Calculated properties

PBEsol gives randomly distributed substitutional S on W sites in tungsten (space group Im-3m, #229) (3.0 defects per 100 lattice sites) a typical dNN(S–S) of 5.24 Å, a typical interatomic distance from sulfur to the closest tungsten atom of 2.49 Å and a typical dNN(W–W) of 2.70 Å.